BaLaThCu3Bi4 in Cc, temperature: 300, bands: hse06, carriers: holes, doping: 19
functional: strained cells' stresses (r²SCAN+rVV10)
longitudinal modulus CL as entered in AMSET: 124 GPa

ThCu2Si2 (116) in I4/mmm
functional: DFT (r2SCAN)
WF: 3.90 eV